Simulation summary

We ran HSE06 on Cu<sub>2</sub>SnTe<sub>4</sub>Tl<sub>2</sub> (space group Ibam) and found that its E<sub>f</sub> is -0.25 eV per atom.